We ran DFT (r2SCAN) on sulfur on the nitrogen site next to an aluminum vacancy (S(N)–V(Al)) in aluminum nitride (total spin moment of 3 μB in the +1 charge state and 2 μB in the 0 charge state) (remark: the spin is unsure) and found that its mass-weighted displacement ΔQ between charge states +1 and 0 is 1.10 amu^½ Å and its maximum atomic displacement between charge states +1 and 0 is 0.09 angstrom.
We ran LAK on r2SCAN geometries on an O atom (bonded to 2 In and 2 Zn; 3.40 Å from the defect) at interstitial H (charge -1; as a hydroxyl; nearest metals Zn at 2.4 Å, In at 2.8 Å, In at 2.9 Å, In at 3.0 Å and In at 3.1 Å) in a-InZnO (In:Zn = 2:1) (remark: such values missed their lab check; a learned potential made the glass; metals trap two of the electrons, and in HSE06 such forms are almost never as stable as charge +1) and found that its ¹⁷O NMR quadrupolar coupling parameter C_Q is 3.09 MHz.
When fluorine on the oxygen site next to fluorine on the oxygen site (F(O)–F(O)) in rutile titanium dioxide (charge +1, spin 1/2, about C1 symmetry, nucleus: Ti with 6 O at 2.01 to 2.04 Å, with the most spin) is calculated with r2SCAN on HSE06 geometries (remark: hardly checked against measurements for such a metal; this charge is never the stable one; much of the isotropic part may be the PAW potential's error; the orbital term is left out, and may be large; in a test radical the isotropic part was over 25% off the all-electron value), the isotropic hyperfine parameter a for ⁴⁷Ti is 8.74 MHz.
We ran harmonic transition-state theory on RPBE//rev-vdW-DF2 on the reaction Hf(CH3O)(MeCp)2(CH3)* → Hf(MeCp)2(CH3)* + CH3O* on Hf/N-terminated HfN(100) (remark: the reactant is unbound in this method, so this means little) and found that its log10 kf(200 °C) in s⁻¹ is -0.1, its log10 kf(300 °C) in s⁻¹ is 1.9 and its log10 kf(400 °C) in s⁻¹ is 3.4.
We ran PW6B95-D3(BJ)//ωB97X-D3(BJ) on the product complex of the gas-phase abstraction Ru(PhEt)(chd) + F → Ru(cyclo[CH2CHCHCHCHCH])(PhEt) + HF (doublet; PhEt: ethylbenzene, chd: 1,3-cyclohexadiene) (remark: not checked against measurements) and found that its relative enthalpy ΔH at 298 K (isolated reactants taken as zero) is -243.4 kJ mol⁻¹.
We ran DFT (PBEsol) on a single Ti adatom at an A step (with a square microfacet) of Pt(111) (remark: the same calculation in r2SCAN+rVV10 missed its lab check on barriers) and found that its activation energy for adatom hopping on the upper terrace is 0.238 eV, its step-edge diffusion barrier (hopping along the step's foot) is 0.878 eV, its step-descent barrier by hopping, from the upper step edge is 0.842 eV, its ΔEES for the hopping mechanism, ETS(descent) − ETS(terrace) is 0.622 eV, its Eex for descent of the step (from the upper edge) is 0.197 eV and its saddle-point energy for step descent by exchange relative to the terrace-diffusion saddle point is -0.023 eV.
When Lu on Hf's site next to Lu on Hf's site in monoclinic HfO2 (P21/c) (charge -1, spin 1/2, about C1 symmetry, nucleus: Hf with 7 O at 2.05 to 2.21 Å, 2.1 Å from the atom with the most spin) is calculated with DD-PBE0 on HSE06 geometries (remark: this charge is never the stable one; the isotropic part lacks core polarization), the isotropic hyperfine coupling constant of ¹⁷⁷Hf is -20.7 MHz and the ¹⁷⁷Hf dipolar HFC A_dip (A∥ = A_iso + 2A_dip) is -0.77 MHz.
We ran DFT (r2SCAN) on an extra Al atom in amorphous GeSe (charge +2, mean over cells) (remark: a learned potential made the glass; charge or spin leaves the guest in some cells) and found that its Q_Bader(Al) at the initial minimum of the migration path is 2.20 e, its net magnetic moment (spin) before the hop is 1 μB, its NN distance of Al (initial state, IS, of the migration path) is 2.34 angstrom and its strain energy of the amorphous host at the initial state of the hop is 2.33 eV.
We ran LAK on r2SCAN geometries on a Ga atom (bonded to 4 O at 1.79 to 1.92 Å) in a-GaZnO (Ga:Zn = 1:1) (pristine, quenched model 6) (remark: such values missed their lab check; a learned potential made the glass) and found that its C_Q (e²qQ/h) of ⁷¹Ga is -24.9 MHz.
When fluorine on the oxygen site next to fluorine on the oxygen site (F(O)–F(O)) in alpha-quartz germanium dioxide (charge -1, spin 1/2, about C1 symmetry, nucleus: O with 2 Ge at 1.72 to 1.82 Å, 1.82 Å from the atom with the most spin, the higher in isotropic coupling's size of 2 such) is calculated with r2SCAN on HSE06 geometries (remark: this charge is never the stable one), the eQV_zz/h at the ¹⁷O nucleus is -7.45 MHz and the atomic spin population (Voronoi partitioning) is 0.054 electrons.
We ran DFT (r2SCAN) on a Zn atom (bonded to 4 O; 3.80 Å from the defect) at an O vacancy holding two H (charge +2; as one H on metal and a hydroxyl; the missing O was bonded to 3 Ga; nearest metals Ga at 1.5 Å, Zn at 2.9 Å, Ga at 3.0 Å, Ga at 3.0 Å and Ga at 3.0 Å) in amorphous indium gallium zinc oxide with an atomic ratio of In:Ga:Zn = 1:4:1 (remark: not checked against measurements; a learned potential made the glass; includes a lasting rearrangement of the glass; without the cell's charged background, about 0.2 eV higher per unit of positive charge; with the core hole its sign may differ) and found that its initial-state Zn 1s binding energy relative to the average for zinc in the defect-free film is -0.07 eV and its Zn 1s binding energy shift in the initial-state approximation, relative to the same atom without the defect is -0.01 eV.
We ran transition-state theory on r2SCAN+rVV10 on the reaction GeH4(g) → GeH3* + H* (dissociative adsorption; GeH3 goes to the C atom and H to the Si atom) at two bonded surface atoms (bare Si and bare C) on otherwise H-terminated 4H-SiC(112̄0) (simulation cell of area 1.07 nm²) (remark: this method missed its lab check on barriers) and found that its common logarithm of the reaction rate in s⁻¹ per open site under 1 Torr of reactant gas at 1100 °C is 3.0, its common logarithm of the reaction rate in s⁻¹ per open site under 1 Torr of reactant gas at 1350 °C is 3.0, its common logarithm of the reaction rate in s⁻¹ per open site under 1 Torr of reactant gas at 1600 °C is 3.1 and its log10(kf/s⁻¹) at 1100 °C starting from the adsorbed pre-reaction complex is 10.4.
We ran DFT (r2SCAN) on an O atom (bonded to 3 In and 1 Zn; to 2 In and 1 Zn without the defect; 3.45 Å from the defect) at an O vacancy (charge +2; the missing O was bonded to 4 In; nearest metals In at 2.4 Å, In at 2.4 Å, In at 2.6 Å, In at 2.7 Å and In at 3.6 Å) in a-InZnO (In:Zn = 5:1) (remark: such values missed their lab check; a learned potential made the glass) and found that its ¹⁷O NMR quadrupolar coupling parameter C_Q is 5.15 MHz and its quadrupolar asymmetry is 0.44.
We ran DFT (r2SCAN) on the C_2O≡Si• center near the SiO₂/3C-SiC(001) interface (0.7 Å into the 3C-SiC from interface 1) (remark: one site in one model; the same calculation in HSE06 failed its lab check) and found that its transition level above valence band of 3C-SiC (+1/0) is 0.99 eV.
We ran r2SCAN+rVV10 on an O atom (in CHO2; bonded to C, and to 2 La of the surface; accepting an H bond from O) of the adsorbed product of the step OH* + HCOOH → O2CH* + H2O on hydroxylated (0001) surface of hexagonal La₂O₃ with 10.0 OH groups per nm² (adsorption density 0.83 nm⁻²) (remark: one of several forms of this termination; the surface is metastable, as it has a lower form; the product may have lower forms) and found that its bond length d(O-C) is 1.27 angstrom, its shortest O(adsorbate)–La(surface) bond length is 2.68 angstrom, its longest O–La bond length to the surface is 2.76 angstrom, its r(H···A) as hydrogen-bond acceptor from O–H is 2.20 angstrom and its height above the topmost non-hydrogen atom of the adsorbate-free surface is 0.1 angstrom.
We ran r2SCAN with semicore states on an O atom (bonded to 1 Ga and 3 Zn at 1.86 to 2.05 Å) in amorphous indium gallium zinc oxide with an atomic ratio of In:Ga:Zn = 1:1:4 (pristine, quenched model 5) (remark: such values missed their lab check; a learned potential made the glass) and found that its ¹⁷O NMR quadrupolar coupling parameter C_Q is -2.43 MHz.
We ran r2SCAN+rVV10 on the band of the skeletal bend at Ge bonded to three Ge and N (one mode per cell) at the reacting site after the step Hf(NEtMe)4 → Hf(NEtMe)3* + NEtMe* on bare Ge(100), with buckled dimers (p(2×2)) (1.3 nm² cell) (remark: the product may have lower forms) and found that its harmonic vibrational frequency is 320 cm^-1 and its harmonic frequency with H replaced by D is 288 cm^-1.
We ran DFT (PBEsol) on a Ta monomer at a close-packed step on Nb(110) and found that its adatom energy at the step bottom relative to the terrace is -1.449 eV.
When a Ga atom (bonded to 4 O; 3.89 Å from the defect) at an O vacancy holding two H (charge +2; as one H on metal and a hydroxyl; the missing O was bonded to 4 In; nearest metals In at 2.1 Å, In at 2.3 Å, In at 2.3 Å, In at 2.6 Å and Ga at 3.5 Å) in amorphous indium gallium zinc oxide with an atomic ratio of In:Ga:Zn = 3:1:2 is calculated with LAK on r2SCAN geometries (remark: such values missed their lab check; a learned potential made the glass), the C_Q (e²qQ/h) of ⁷¹Ga is 11.5 MHz.
We ran DFT (r2SCAN) on C trapped at a vacancy of Zr in ZrB2 (P6/mmm) (remark: not checked against measurements) and found that its log₁₀ cv for 50% C trapping at 100 °C (cv in vacancies per host atom) is -16.1, its log₁₀ cv for 50% C trapping at 400 °C (cv in vacancies per host atom) is -9.6 and its log₁₀ cv for 50% C trapping at 800 °C (cv in vacancies per host atom) is -6.7.
When Ru in the symmetric tilt Σ3(112)/[11̄0] GB of fcc Ir (A = 0.72 nm² per solute) is calculated with DFT (PBEsol) (remark: the same calculation in r2SCAN missed its lab check), the E_seg at the most favorable segregation site, relative to a substitutional site in bulk Ir (negative if bound) is 0.01 eV.
We ran DFT (PBEsol) on interstitial He in zinc-blende GaAs (F-43m) (in the lowest form on its migration path) (remark: the same calculation in r2SCAN missed its lab check) and found that its elastic dipole P at charge 0, with Pij = P δij (positive for expansion of the host) is 1.8 eV.
We ran DFT (r2SCAN) on near-interface N_O in an a-Al₂O₃/a-InGaZnO₄ stack (0.6 Å into the amorphous InGaZnO4 from interface 2, at a site bonded to 1 Al + 1 Ga + 1 In, Fermi level at the VBM of amorphous InGaZnO4, against N2 molecules and O2 molecules) (remark: one site in one model; not checked against measurements) and found that its formation energy (q = 0) is 4.71 eV and its formation energy (q = -1) is 6.23 eV.
When 5L MoSe₂ (AbA/CaC/AbA/CaC/AbA stacking) (site letters run upward through the stack, cations lowercase and anions uppercase) is calculated with rev-vdW-DF2 (remark: not checked against measurements; sensitive to the choice of valence shells), the areal binding energy per interlayer interface is 22.59 meV Å⁻².